F/AlN(0001) at θ = 0.75 F per surface Al, surface Al atom (bonded to 3 N; 1.9 Å below the adsorbate-free surface's top heavy atom) beside intact adsorbed InMe3, coverage 1.00 per nm²; r²SCAN ΔSCF on r²SCAN+rVV10 geometries (remark: its lab check passed, but had no case like this; the slab has an unscreened polarization field; partly dissociated, with a bond stretched by over 18%; the slab's own field lowers the top's lines by roughly 0.55 eV against the substrate's; its calibration, in a metal, may not carry over; at best metastable, as a reacted form is lower; a bond of the surface opens); Al 2p3/2 BE (vs. E_vac of the adsorbate-free surface, one-point calibration to experiment) 80.63 eV
W(110)/amorphous Al2O3/W(110) with an excess of 6.2 O atoms nm⁻², O atom (bonded to 3 Al at 1.75 to 1.80 Å; 2.4 Å from the defect's centre; 3.4 Å into the amorphous Al2O3 from the electrode's outer plane) at F on O's site (1.8 Å into the amorphous Al2O3 from the electrode's outer plane) in a stack; r²SCAN ΔSCF (remark: atoms' shifts narrowly missed their lab check; one small model of the interface; the stack has a lower, rebuilt form; includes a wider rearrangement of the stack; atoms move off their sites; the shift's zero is unsure by a few tenths of an eV); O 1s XPS chemical shift from the mean binding energy 3–5.5 Å from the metal electrode in defect-free amorphous Al2O3 -0.53 eV
bilayer of H-WSTe (S-W-Te from the bottom) in AbA BaB stacking, sites lettered from the bottom, anions in capitals; r²SCAN+rVV10 (remark: not checked against measurements; rough, as the gap is nearly or fully closed); energy of the valence band top at the Gamma point measured from the vacuum level above -3.159 eV; layer-resolved VBM weight (layer 1, numbered bottom to top) 98 %; layer-resolved VBM weight (layer 2, numbered bottom to top) 2 %; E_C(K) − E_vac,top -3.116 eV; fraction of the CBM state localized on layer 1 from the bottom 0.00 %; fraction of the CBM state localized on layer 2 from the bottom 100 %
α-cristobalite SiO2(101) surface with 4.9 single silanol groups/nm², reaction O-H* + Si(OEt)4 + MeNH2 → O-Si(OEt)3* + EtOH + MeNH2 (first ligand exchange), 1.63 nm² cell; r²SCAN+rVV10; change in outward dipole moment per cell from the pre-reaction to the post-reaction surface (any gaseous product removed) 0.69 e Å
CCC adsorbed on Co/Si-terminated CoSi2(110); r²SCAN+rVV10//rev-vdW-DF2 (remark: the same calculation in rev-vdW-DF2 missed its lab check); formation energy relative to CH4(g) and H2(g) 5.88 eV
gas-phase dissociative ionization e⁻ + InMe3(SMe2) → InMe3 + Me2S⁺ + 2 e⁻; CCSD(T)//ωB97X-D3(BJ) (remark: not checked against measurements); minimum energy thermochemically required for the reaction at 0 K 9.22 eV
the reaction Hf(cyclo[CCHCHCHCH])Cp(NH)* → Hf(cyclo[CCHCHCHCH])(NH)* + (Cp)* on Hf/N-terminated HfN(100); harmonic transition-state theory on RPBE//rev-vdW-DF2; lg(k_fwd/s⁻¹) at 200 °C 2.8; lg(k_fwd/s⁻¹) at 300 °C 4.5; lg(k_fwd/s⁻¹) at 400 °C 5.7; log10 of the backward rate constant in site⁻¹ s⁻¹ at 300 °C and unit coverages 8.1
BN (P63/mmc), cleavage on the (10-10) plane, layered hexagonal structure, cut between atomic planes 1.44 Å apart, with B and N outermost on both sides; r²SCAN+rVV10 (remark: not checked against measurements; the clean faces are a reconstruction, which may need heat to form; may depend on the slab's thickness; the slab may have begun to change phase, so it may depend on the thickness); relaxed cleavage energy (sum over both faces, 1×1 cell) 4.13 J/m2
molybdenum phosphide (MoP) (No. 187), substrate-free layer, 1.13 nm thick, parallel to the (11-20) plane, 7 atomic layers, with 5.6 O atoms/nm² adsorbed in an ordered layer on the top face, 300 K, current along [1-100]; PBEsol on rescaled r²SCAN geometries (remark: not checked against measurements; functionals differ widely on its moments; for the clean film: very sensitive to the Fermi level); ballistic conductance relative to the clean film along the same crystal direction 1.09
wurtzite gallium nitride (No. 186), interstitial Mo atom (Mo_{i}), charge +3, spin 3/2, about Cs symmetry, nucleus: Ga with 4 N at 1.93 to 2.00 Å, 3.68 Å from the atom with the most spin, mean of 2 alike; PBEsol on HSE06 geometries (remark: the isotropic part lacks core polarization); Fermi contact term for ⁶⁹Ga 21.0 MHz; axial hyperfine coupling constant b of ⁶⁹Ga (with A∥ = a + 2b) 1.63 MHz
splitting of surface-bound CH3CHCH2 into surface-bound CH2CHCH2 and H on the Al/Rh-terminated (110) face of RhAl already carrying 5.9 Al(CH3) adsorbates per square nanometer, 1.01 nm² cell; harmonic transition-state theory on r²SCAN+rVV10//rev-vdW-DF2 (remark: the same calculation in rev-vdW-DF2 missed its lab check on clean surfaces' barriers; the surface itself rearranges; an adsorbed state may be short-lived; the layer rearranges into a higher form than its reference, and a lower one may exist); log10 of the backward rate constant in site⁻¹ s⁻¹ at 300 °C and unit coverages 1.4
Nb(110) + 1.1 Br/nm² (adsorbed on the bare surface), reaction 1/2 Br2(g) → Br(surface), 0.92 nm² cell; rev-vdW-DF2//r²SCAN+rVV10 (remark: r2SCAN+rVV10 missed its lab check); average reaction energy from zero to this coverage -3.19 eV
indium zinc oxide (amorphous, 2 In per 1 Zn), O atom (bonded to 1 In and 3 Zn; 3.11 Å from the defect) at interstitial H (charge +1; as a hydroxyl; nearest metals Zn at 2.4 Å, Zn at 2.5 Å, In at 2.6 Å, Zn at 2.6 Å and Zn at 3.0 Å); r2SCAN (remark: such values missed their lab check; a learned potential made the glass); NQCC C_Q for ¹⁷O 2.05 MHz; EFG tensor asymmetry 0.71
ZnSe (F-43m) with I on 3.12% of the Se sites (6.9×10²⁰ cm⁻³), periodic array of neutral dopants, at the undoped r2SCAN lattice; r2SCAN (remark: not checked against measurements; rough, as the carriers share unlike valleys); average linear lattice expansion if the cell were free to relax 0.620 %; relative change in lattice parameter per unit dopant concentration 9.02 Å³; calculated band gap change due to dopant-induced lattice strain alone -0.080 eV
indium gallium oxide (amorphous, 2 In per 1 Ga), In atom (with a share of the trapped electrons; neighbours O at 2.13, 2.16, 2.23, 2.31 and 2.45 Å; nearest metal Ga at 2.72 Å; 1.86 Å from the defect) at an O vacancy (charge 0; the missing O was bonded to 2 In and 1 Ga; nearest metals Ga at 1.7 Å, In at 1.9 Å, In at 2.4 Å, In at 3.0 Å and Ga at 3.1 Å); r2SCAN (remark: a learned potential made the glass); change in s-orbital occupation in the atomic sphere relative to the same atom in the defect-free structure 0.10
gallium zinc oxide (amorphous, 1 Ga per 1 Zn), Ga atom (with a share of the trapped electrons; neighbours O at 1.91, 1.92 and 1.99 Å; nearest metal Zn at 2.53 Å; 1.58 Å from the defect) at an O vacancy with one H 2.5 Å away (charge -1; as H on metal; the missing O was bonded to 1 Ga and 2 Zn; the metals nearest to the vacant site are Ga at 1.6 Å, Zn at 1.7 Å, Zn at 2.2 Å, Ga at 2.9 Å and Ga at 3.3 Å); r2SCAN (remark: not checked against measurements; a learned potential made the glass; metals trap two of the electrons; without the cell's charged background, about 0.2 eV higher per unit of positive charge; with the core hole its sign may differ); Ga 1s binding energy shift in the initial-state approximation, relative to the Ga mean in the pristine film 0.12 eV; initial-state Ga 1s core-level binding energy shift relative to the same atom in the defect-free structure 0.17 eV
SiC (P63mc), interstitial Ni at the Si core of the Frank partial of vacancy type, 4H polytype, Burgers vector 1/4[0001], line along ⟨11-20⟩, fault plane (0001), lowest core structure found, one defect per 12.3 Å of line; r2SCAN (remark: this method missed its lab check in Si; the clean core has a lower form, which was corrected for; the core shifts or is rebuilt, so it depends on the defects' spacing); E_b to the dislocation (E_b > 0 attractive), E_F at midgap, q_core = +1, q_bulk = 0 2.40 eV; binding energy to the dislocation in charge state +1 (positive = attractive) 3.48 eV; binding energy to the dislocation in charge state 0 (positive = attractive) 2.43 eV
hydrolytic Ge–O scission in aqueous acid (H3O⁺) of the Ge(OH)3-OSiH3 cluster representing the oxide of SiGe, 4 further explicit waters, etchant at 1 mol/L, associative path; ωB97M-V/C-PCM//B3LYP-D4 (remark: this method missed its lab check; probably too high, as the hydronium must stay beside the bond); G(product complex) − G(separated reactants) at 25 °C 41.9 kJ/mol
the reaction Al(CH3CH(CH2)CH3)I2* → Al(CH3CH(CH2)CH3)I* + I* on Al-terminated D023-ZrAl3(110); harmonic transition-state theory on r²SCAN+rVV10//rev-vdW-DF2 (remark: the same calculation in rev-vdW-DF2 missed its lab check on barriers; no saddle was found on the path; a reactant or product has no intact minimum); log10 of the backward rate constant in site⁻¹ s⁻¹ at 300 °C and unit coverages 10.2
CuAu-type In0.5Ga0.5As, As antisite on the Ga site (AsGa), net spin 1 μB at charge +1 and 0 μB at charge 0; r2SCAN (remark: one charge would lose its carrier to a band; such values missed their lab check); reorganisation energy λ for q = +1, starting at the q = 0 equilibrium geometry 0.11 eV; Huang–Rhys factor on the q = +1 potential energy surface, starting from the q = 0 structure 7.5; effective vibrational energy ħΩ of the charge +1 state along the +1/0 configuration coordinate 14 meV; reorganisation energy λ for q = 0, starting at the q = +1 equilibrium geometry 0.11 eV; Huang–Rhys factor on the q = 0 potential energy surface, starting from the q = +1 structure 7.3; effective vibrational energy ħΩ of the charge 0 state along the +1/0 configuration coordinate 14 meV
CH3-terminated Si(111) (one CH3 per surface Si atom), surface C atom (bonded to 3 H, and to C of the adsorbate; 0.9 Å above the adsorbate-free surface's top heavy atom) beside reacted CF2 (turned into C2H3F2 (with CH3 from the slab, on Si)), coverage 0.87 per nm²; r²SCAN on r²SCAN+rVV10 geometries (remark: other products may be lower); initial-state Bader charge of C (no core hole) 0.00 e; atoms-in-molecules (AIM) charge on C with the core vacancy present and its charge counted -1.15 e
polar orthorhombic (Pca21) Hf0.5Zr0.5O2 with Sc on 12.5% of the cation sites and compensating vacancies on 3.12% of the O sites, (111) film at +2% biaxial strain, one quasi-random Hf14Zr14Sc4O62 cell; LDA (remark: not checked against measurements; the polar phase is strongly distorted); a 5.170 Å; b-axis length 5.043 Å; c-axis lattice constant 5.055 Å
N dangling bond + H, backed by two Si, near the interface of Si3N4 on polar GaN faces, 5.4 Å into the amorphous Si3N4 from interface 1, the Ga face, (0001), of GaN against Si3N4; HSE06 (remark: one site in one model; a lower structure may be missing; a form with H as a separate proton is probably lower; not checked against measurements); H binding energy (positive if bound) relative to interstitial H 1.8 Å into amorphous Si3N4, Fermi level at the VBM of GaN -2.57 eV
near-interface Ga vacancy, SiO2 on (1-100) GaN, 4.3 Å into the GaN from interface 2, at a site bonded to 4 N; HSE06 (remark: one site in one model; a metastable level; the defect moves or rebonds away from this site; not converged with the cell's size; this method missed its lab check); E_T,vert(+3→+2) − E_V(GaN) 2.10 eV; reorganization energy in the final charge state, q = +3 → +2 0.96 eV; E_T,vert(+2→+3) − E_V(GaN) 0.16 eV; reorganization energy in the final charge state, q = +2 → +3 0.99 eV; configuration-coordinate difference ΔQ between the +3 and +2 charge states 4.6 amu^½ Å